Computed values

- monoclinic Cr3ScO9 (space group Cc): r2SCAN+U net magnetization 0.0 μB/atom
- Ca3Mn2Cu2P4 (space group P-3m1): r2SCAN net magnetization 0.0 μB/atom